First-principles data

We ran DFT (PBEsol) on the (001) facet of silver perrhenate (AgReO4) (space group I41/a) (thickness t = 8.5 Å) and found that its surface energy γ is 0.22 J/m². We ran r2SCAN meta-GGA on a neutral Ge_i center in GeSi9 (space group Cm) (30-atom supercell) and found that its calculated largest energy gap near the Fermi level is 0.684 eV and its calculated gap between the highest occupied and lowest unoccupied levels is 0.000 eV. We ran DFT (PBE) on a neutral V_Ga center (site 1 of 2) in Ga2Al2BP5 (space group Cm) (30 atoms per supercell, pure elements as reference) and found that its energy of formation is 3.92 eV. We ran DFT-LDA on a freestanding sheet of InGaS2 (space group P63mc) (layer count 1) (remark: doubtful) and found that its E_vac − E_VBM is 6.75 eV. We ran DFT (PBEsol) on a freestanding sheet of W2MoTe2S2Se2 (remark: doubtful) and found that its directionally averaged hole effective mass (harmonic mean) is 0.509 m0. When the (11-20) facet of SnSi2Ge3 (space group P3m1) (4.1 Å thick hydrogen-passivated film) is calculated with DFT-LDA, the conduction band minimum below the vacuum level is 3.18 eV. We ran r2SCAN meta-GGA on Nb2CN (space group Pmm2) and found that its DOS near E_F (about ±0.4 eV) is 0.508 states/eV per atom. We ran DFT (PBE) on the (11-20) facet of PtSeTe (space group P3m1) (thickness t = 3.9 Å) and found that its surface energy γ is 0.46 J/m². When a neutral S_Nb center in NbMoS4 (space group P-6m2) (24-atom supercell) is calculated with DFT (PBE), the DOS near E_F (about ±0.4 eV) is 0.205 states/eV per atom. We ran r2SCAN meta-GGA on the (111) facet of vacancy-ordered double perovskite cesium hexabromostannate (thickness t = 6.2 Å) and found that its conduction band minimum below the vacuum level is 4.33 eV. When the (0001) surface of Ni3Sn (space group P63/mmc) (8.5 Å film) is calculated with DFT (PBEsol) (remark: doubtful: it includes the strain energy of another functional's geometry), the surface energy γ is 1.71 J/m². We ran DFT (PBEsol) on the (110) facet of zinc-blende cadmium sulfide (thickness t = 8.3 Å) and found that its calculated lowest direct bandgap is 1.666 eV. Experimentally, bulk CdS (sphalerite, F-43m) has a band gap of 2.42 eV (298 K). We ran PW91 on the (001) facet of gamma-lithium aluminate (thickness t = 9.4 Å) (remark: doubtful: it includes the strain energy of another functional's geometry) and found that its surface energy γ is 1.74 J/m². When an In_C center in CSi7 (space group Pmm2) (1 of 4 replaced) is calculated with DFT (PBEsol), the ΔE_sub is 0.20 eV. When the (0001) facet of hcp copper (thickness t = 10.3 Å) is calculated with DFT (PBEsol), the surface energy γ is 1.67 J/m². As measured, Cu (Fm-3m) has a mean surface energy of 1.72 J/m² (solid at melting point). We ran DFT (PBEsol) on the (100) surface of In2O3 (space group C2/m) (11.6 Å film) and found that its conduction band minimum below the vacuum level is 5.70 eV. As measured, In2O3 (Ia-3) has an electron affinity of 4.5 eV.